Simulation summary

SiO2/Si(111) stack, Si atom (bonded to 3 O at 1.62 to 1.63 Å and 1 Si at 2.38 Å; 1.3 Å from the defect's centre; 6.0 Å into the amorphous SiO2 from the interface) at an O vacancy (charge 0; 5.1 Å into the amorphous SiO2 from the interface) in a stack | DFT-HSE06 (remark: one small model of the interface) | ground-state IAO charge of Si 1.39 e